Task: estimate the MACE-MPA-0 (machine-learned potential) result for LaLuGeN₂O₂ in P3m1, #156.
Answer: lowest optical phonon at the zone centre (negative if imaginary) 82.80 cm⁻¹

Q: What does r2SCAN give for Zr3PbC in Cmcm?
A: The longest distance from C to its first shell of neighbours is 2.345 Å.

Q: What does PBEsol give for CaIrGaSn in Cmc21 (at 0.5 GPa)?
A: The volume is 20.0 Å³/atom.

Q: What does PBEsol+DMFT give for GeV₂C₂Sn in I4̄m2, #119?
A: The largest lasting moment of a d shell in the paramagnet is 1.135 μB, the largest instantaneous moment of a d shell is 2.104 μB and the mass enhancement of the quasiparticles is 2.239.